monoclinic IGZO (InGaZnO₄) (space group P2/m, no. 10), Sn_In–V_In, Ga and Zn ordered in rows, charge -1, spin 1/2, on the In site with 6 O at a mean 2.19 Å and the In site with 6 O at a mean 2.19 Å, about C1 symmetry, nucleus: Ga with 5 O at 1.87 to 2.16 Å, 4.8 Å from the atom with the most spin by DD-PBE0 on HSE06 geometries (remark: the isotropic part lacks core polarization) => gallium-69 contact hyperfine constant -3.04 MHz, ⁶⁹Ga anisotropic hyperfine parameter b (A∥ = a + 2b) 0.21 MHz
wurtzite GaN (space group P63mc), Ge on Ga's site next to a vacancy of Ga, charge 0, spin 1, about C1 symmetry, nucleus: Ga with 4 N at 1.92 to 1.95 Å, 1.92 Å from the atom with the most spin, the higher in isotropic coupling's size of 2 such by PBEsol on HSE06 geometries (remark: the isotropic part lacks core polarization) => gallium-69 contact hyperfine constant -42.1 MHz, ⁶⁹Ga anisotropic hyperfine parameter b (A∥ = a + 2b) 0.43 MHz
monoclinic gallia, W_Ga, charge +2, spin 1/2, on the Ga site with 6 O at a mean 2.00 Å, about Cs symmetry, nucleus: Ga with 6 O at 1.90 to 2.12 Å, 3.14 Å from the atom with the most spin, mean of 2 alike by hybrid DFT (HSE06) (remark: the isotropic part lacks core polarization) => gallium-69 contact hyperfine constant 192 MHz, ⁶⁹Ga anisotropic hyperfine parameter b (A∥ = a + 2b) 3.84 MHz